Formula, Space group, Theory, VRH shear modulus G [GPa], Young's modulus E in the Hill approximation [GPa], C11 [GPa], C12 [GPa], C13 [GPa], C33 [GPa]
AgZnPO4, I-4, MACE-MPA-0 (machine-learned potential), 19.71, 52.69, 88.59, 51.33, 39.33, 61.34